| crystal | space group | system | theory | calculated band gap [eV] | observed |
|---|---|---|---|---|---|
| monoclinic ordered Mg0.5Cd0.5Te | Cm | - | r2SCAN0 | 3.34 | - |
| tetragonal BiMgRb | P4/nmm | - | HSE06 hybrid DFT | 0.87 | - |
| rhombohedral niobium indium carbide | R-3m | on the lattice of Zr2InC | r2SCAN+rVV10 | 0.00 | unstrained Nb2InC (P63/mmc): band gap = 0 eV (a metal, no gap) |
| CuAu-ordered copper indium disulfide | P-4m2 | -0.5% biaxial strain in the (001) plane | GGA-PBEsol | 0.00 | unstrained CuInS2 (chalcopyrite): band gap = 1.5 eV (direct, rounded value) |